Simulation summary

As measured, unstrained InN (zincblende, F-43m) has a band gap of 0.61 eV (direct).
Q: What does HSE06 give for InN (F-43m) (+1.2% biaxial strain in the (001) plane)?
A: The computed VBM–CBM gap is 0.39 eV.